Computed values

Formula	Space group	System	observed	Functional	Remark	Result
ordered PdGe₀.₅Si₀.₅	Pmn2₁, No. 31	(100) surface plane, 6.9 Å film	-	GGA-PBE	doubtful: it includes the strain energy of another functional's geometry	surface energy 1.25 J/m²
Rh2O3(II)-type In₂O₃	-	(100) surface plane, 15.9 Å film	In2O3 (Ia-3): ionisation energy 8.15 eV	vdW-DF-C09	-	ionization energy 5.97 eV
β-O₂Sb	-	(001) surface plane, 11.7 Å film	-	GGA-PBEsol	doubtful: the cells may differ in a second way, such as a distortion that only some of them made, so their differences needn't come from the stated change	mean distance to the nearest neighbour 2.014 Å; shortest distance between two atoms 1.969 Å
ordered Mg₀.₅Cd₀.₅Co₂O₄	F-43m, No. 216	-	-	PET-OMat-S (machine-learned potential)	-	volume 10.2 Å³ per atom
thortveitite (O₇Sc₂Si₂)	C2/m, No. 12	(110) surface plane, 15.2 Å film	-	PBEsol0	-	ionization energy 8.77 eV
Co₃Pd	Imm2, No. 44	-	-	GGA-PBEsol	-	lowest optical phonon at the zone centre (negative if imaginary) 134.8 cm⁻¹
B₃Re₇	P6₃mc, No. 186	S atom occupying a B lattice site, 16.7% S	-	RPBE	-	density of states within about 0.4 eV of the Fermi level 0.571 states/eV per atom
ordered Hf₀.₇₅Ti₀.₂₅C	P4/mmm, No. 123	-	-	GGA-PBEsol	-	bulk modulus 249 GPa
Au	-	-	a = 4.078 Å (fcc)	GGA-PBEsol	-	lattice constant a 4.082 Å
CGe₂Si₂	R3m, No. 160	Ga atom occupying a Si lattice site (site 1 of 4), 25% Ga	-	GGA-PBEsol	-	lattice constant a 3.553 Å; lattice constant c 46.55 Å; mean distance from the doped site to its nearest neighbour 1.991 Å; change in volume per atom 0.206 %
ordered In₀.₆₂₅Ga₀.₃₇₅P₀.₅Sb₀.₅	Pm, No. 6	-	-	GGA-PBEsol	-	formation energy -0.11 eV per atom
NiRuSi₄	P4/mmm, No. 123	(101) surface plane, 9.5 Å film	-	GGA-PBEsol	-	surface energy 1.40 J/m²
C49 Si₂Ti	Cmcm, No. 63	(001) surface plane, 8.9 Å film	-	rVV10	doubtful	density of states within about 0.2 eV of the Fermi level 0.346 states/eV per atom
HfO₄Sn	Cmmm, No. 65	-	-	GGA-PBEsol	-	volume 12.4 Å³ per atom
BaNiSe2	R-3m	neutral Ni vacancy, 32-atom cell, from the pure elements	-	GGA-PBEsol	-	formation energy 0.81 eV
chalcopyrite CuGaTe2	I-42d	(110) surface, 4.2 Å film	-	GGA-PBEsol	-	electron affinity 3.80 eV